Calculated properties

Calculations on a Zn atom (bonded to 4 O; 2.73 Å from the defect) at interstitial H (charge -1; as a hydroxyl; nearest metals Ga at 2.4 Å, Zn at 2.5 Å, Zn at 2.5 Å, Zn at 2.7 Å and Ga at 2.7 Å) in amorphous 1:3:2 indium-gallium-zinc oxide with LAK on r²SCAN geometries (remark: such values missed their lab check; a learned potential made the glass; metals trap two of the electrons, and in HSE06 such forms are almost never as stable as charge +1; includes a lasting rearrangement of the glass) yield a quadrupole coupling C_Q of ⁶⁷Zn of -33.6 MHz.

With LAK on r²SCAN geometries, we obtain for a Zn atom (bonded to 3 O; 2.95 Å from the defect) at interstitial H (charge -1; as a hydroxyl; nearest metals In at 2.7 Å, In at 2.8 Å, In at 2.8 Å, Ga at 2.8 Å and Ga at 2.9 Å) in low-density amorphous structure of InGaZnO4 at 4.75 grams per cubic centimetre (remark: such values missed their lab check; a learned potential made the glass; it may ionize in a larger cell; metals trap two of the electrons, and in HSE06 such forms are almost never as stable as charge +1; includes a lasting rearrangement of the glass) a quadrupole coupling C_Q of ⁶⁷Zn of 49.4 MHz.

With LAK on r²SCAN geometries, we obtain for a Zn atom (with a share of the trapped electrons; neighbours O at 1.97, 2.05 and 2.07 Å; nearest metal Zn at 2.50 Å; 1.58 Å from the defect) at an O vacancy holding one H (charge -1; as H on metal; the missing O was bonded to 4 Zn; nearest metals Zn at 1.1 Å, Zn at 1.6 Å, Zn at 2.2 Å, Zn at 3.2 Å and Zn at 3.3 Å) in amorphous 1:1:4 indium-gallium-zinc oxide (remark: such values missed their lab check; a learned potential made the glass; metals trap two of the electrons, and in HSE06 such forms are almost never as stable as charge +1; includes a lasting rearrangement of the glass) a quadrupole coupling C_Q of ⁶⁷Zn of -12.3 MHz and a field-gradient asymmetry η of 0.09.

With DFT (r2SCAN), we obtain for a Zn atom (bonded to 4 O; 2.56 Å from the defect) at an O vacancy holding two H (charge +2; as one H on metal and a hydroxyl; the missing O was bonded to 1 In, 1 Ga and 2 Zn; nearest metals In at 2.0 Å, Zn at 2.2 Å, Zn at 2.4 Å, Ga at 2.6 Å and Zn at 3.5 Å) in amorphous 1:1:2 indium-gallium-zinc oxide (remark: such values missed their lab check; a learned potential made the glass; includes a lasting rearrangement of the glass) a quadrupole coupling C_Q of ⁶⁷Zn of -19.5 MHz and a field-gradient asymmetry η of 0.64.

Calculations on a Zn atom (bonded to 3 O; to 4 O without the defect; 2.94 Å from the defect) at interstitial H (charge -1; as a hydroxyl; nearest metals Ga at 2.4 Å, In at 2.7 Å, In at 2.9 Å, Zn at 2.9 Å and In at 3.1 Å) in amorphous 2:1:1 indium-gallium-zinc oxide with LAK on r²SCAN geometries (remark: such values missed their lab check; a learned potential made the glass; the structure isn't a minimum in HSE06; it may ionize in a larger cell; metals trap two of the electrons, and in HSE06 such forms are almost never as stable as charge +1; includes a lasting rearrangement of the glass; the sign means little, as η is near 1) yield a quadrupole coupling C_Q of ⁶⁷Zn of 14.4 MHz.

With HSE06 on r²SCAN geometries, we obtain for a Zn atom (bonded to 4 O; 3.83 Å from the defect) at an O vacancy holding one H (charge +1; as H on metal; the missing O was bonded to 1 Ga and 3 Zn; nearest metals Zn at 1.7 Å, Zn at 1.9 Å, Zn at 2.2 Å, Ga at 2.9 Å and Zn at 2.9 Å) in amorphous 1:3:6 indium-gallium-zinc oxide (remark: such values missed their lab check; a learned potential made the glass) a quadrupole coupling C_Q of ⁶⁷Zn of 36.5 MHz.

With LAK on r²SCAN geometries, we obtain for a Zn atom (with a share of the trapped electrons; neighbours O at 1.90, 1.94 and 1.99 Å; nearest metal In at 2.66 Å; 2.36 Å from the defect) at interstitial H (charge -1; as a hydroxyl; nearest metals Zn at 2.4 Å, Zn at 2.4 Å, In at 2.5 Å, In at 2.6 Å and Zn at 3.4 Å) in amorphous indium zinc oxide with an atomic In:Zn ratio of 1:3 (remark: such values missed their lab check; a learned potential made the glass; it may ionize in a larger cell; metals trap two of the electrons, and in HSE06 such forms are almost never as stable as charge +1) a quadrupole coupling C_Q of ⁶⁷Zn of 34.7 MHz and a field-gradient asymmetry η of 0.18.

Calculations on a Zn atom (bonded to 5 O; 2.77 Å from the defect) at interstitial H (charge -1; as a hydroxyl; nearest metals In at 2.3 Å, In at 2.7 Å, Zn at 2.8 Å, In at 2.8 Å and Zn at 3.0 Å) in amorphous indium zinc oxide with an atomic In:Zn ratio of 1:1 with LAK on r²SCAN geometries (remark: such values missed their lab check; a learned potential made the glass; it may ionize in a larger cell; metals trap two of the electrons, and in HSE06 such forms are almost never as stable as charge +1; includes a lasting rearrangement of the glass) yield a quadrupole coupling C_Q of ⁶⁷Zn of -11.0 MHz.

With HSE06 on r²SCAN geometries, we obtain for a Zn atom (neighbours O at 1.84, 1.93, 1.97 and 2.12 Å; nearest metal In at 2.85 Å; 3.42 Å from the defect) at interstitial H (charge +1; as a hydroxyl; nearest metals In at 2.5 Å, In at 2.7 Å, In at 2.8 Å, Zn at 2.8 Å and In at 2.9 Å) in amorphous 2:1:2 indium-gallium-zinc oxide (remark: such values missed their lab check; a learned potential made the glass; includes a lasting rearrangement of the glass; the sign means little, as η is near 1) a quadrupole coupling C_Q of ⁶⁷Zn of 28.2 MHz and a field-gradient asymmetry η of 0.97.

With DFT (r2SCAN), we obtain for a Zn atom (bonded to 5 O at 1.94 to 2.49 Å) in amorphous 3:1:2 indium-gallium-zinc oxide (quenched sample no. 6, free of defects) (remark: such values missed their lab check; a learned potential made the glass) a quadrupole coupling C_Q of ⁶⁷Zn of -14.0 MHz and a field-gradient asymmetry η of 0.79.

Calculations on a Zn atom (bonded to 4 O; 3.63 Å from the defect) at an O vacancy holding one H (charge +1; as H on metal; the missing O was bonded to 3 In and 1 Zn; nearest metals In at 2.1 Å, In at 2.3 Å, Zn at 2.3 Å, In at 2.4 Å and Zn at 3.2 Å) in amorphous 4:2:3 indium-gallium-zinc oxide with HSE06 on r²SCAN geometries (remark: such values missed their lab check; a learned potential made the glass) yield a quadrupole coupling C_Q of ⁶⁷Zn of 15.0 MHz.

Calculations on a Zn atom (bonded to 4 O; to 5 O without the defect; 3.61 Å from the defect) at an O vacancy holding two H (charge 0; as two H on metals; the missing O was bonded to 3 In and 1 Zn; nearest metals In at 2.0 Å, In at 2.5 Å, Zn at 2.5 Å, In at 2.7 Å and In at 2.8 Å) in amorphous 5:1:3 indium-gallium-zinc oxide with LAK on r²SCAN geometries (remark: such values missed their lab check; a learned potential made the glass; includes a lasting rearrangement of the glass) yield a quadrupole coupling C_Q of ⁶⁷Zn of 33.1 MHz.

Calculations on a Zn atom (bonded to 4 O; 3.30 Å from the defect) at interstitial H (charge -1; as H on metal; nearest metals Ga at 1.6 Å, Ga at 2.2 Å, Ga at 3.0 Å, Zn at 3.1 Å and Zn at 3.3 Å) in amorphous Ga-Zn oxide (Ga:Zn = 1:1) with LAK on r²SCAN geometries (remark: such values missed their lab check; a learned potential made the glass; usually not the lowest form at this charge; the sign means little, as η is near 1) yield a quadrupole coupling C_Q of ⁶⁷Zn of 19.5 MHz.

Calculations on a Zn atom (bonded to 5 O; to 6 O without the defect; 2.55 Å from the defect) at an O vacancy holding one H (charge -1; as H on metal; the missing O was bonded to 4 In; nearest metals Ga at 1.7 Å, In at 1.7 Å, In at 1.8 Å, In at 3.2 Å and Zn at 3.6 Å) in amorphous In-Ga-Zn oxide (In:Ga:Zn = 4:1:1) with HSE06 on r²SCAN geometries (remark: such values missed their lab check; a learned potential made the glass; it may ionize in a larger cell; metals trap two of the electrons, and in HSE06 such forms are almost never as stable as charge +1) yield a quadrupole coupling C_Q of ⁶⁷Zn of 17.9 MHz.

Calculations on a Zn atom (bonded to 4 O; 2.98 Å from the defect) at an O vacancy (charge 0; the missing O was bonded to 4 Zn; nearest metals Zn at 1.5 Å, Zn at 1.5 Å, Zn at 1.8 Å, Ga at 2.9 Å and Zn at 3.0 Å) in amorphous Ga-Zn oxide (Ga:Zn = 1:2) with DFT (r2SCAN) (remark: such values missed their lab check; a learned potential made the glass) yield a quadrupole coupling C_Q of ⁶⁷Zn of 22.8 MHz and a field-gradient asymmetry η of 0.83.

Calculations on a Zn atom (bonded to 4 O; 3.87 Å from the defect) at an O vacancy (charge +2; the missing O was bonded to 3 In and 2 Zn; nearest metals Zn at 2.2 Å, In at 2.4 Å, In at 2.4 Å, Zn at 2.4 Å and In at 2.6 Å) in amorphous indium zinc oxide with an atomic In:Zn ratio of 1:2 with LAK on r²SCAN geometries (remark: such values missed their lab check; a learned potential made the glass) yield a quadrupole coupling C_Q of ⁶⁷Zn of 31.9 MHz.